Calculated properties

formula; system; method; remark; result
a-InGaZnO4; "O atom (neighbours Ga at 1.95 Å (which has 3 O), Ga at 1.96 Å (5 O), In at 2.06 Å (4 O); 2.37 Å from the defect) at an O vacancy (charge 0; the missing O was bonded to 2 In, 1 Ga and 1 Zn; nearest metals Ga at 1.4 Å, In at 2.0 Å, Zn at 2.5 Å, In at 2.7 Å and Zn at 3.2 Å)"; LAK on r²SCAN geometries; "such values missed their lab check; a learned potential made the glass"; "C_Q (e²qQ/h) of ¹⁷O 4.76 MHz; EFG asymmetry parameter η 0.36"
non-crystalline In–Ga–Zn oxide with [In]:[Ga]:[Zn] = 1:1:2; "O atom (bonded to 2 In and 2 Zn; 3.85 Å from the defect) at an O vacancy holding two H (charge 0; as two H on metals; the missing O was bonded to 1 In and 3 Zn; nearest metals Zn at 1.8 Å, In at 2.1 Å, Zn at 2.1 Å, Zn at 2.6 Å and Zn at 3.5 Å)"; HSE06 on r²SCAN geometries; "such values missed their lab check; a learned potential made the glass"; C_Q (e²qQ/h) of ¹⁷O -2.33 MHz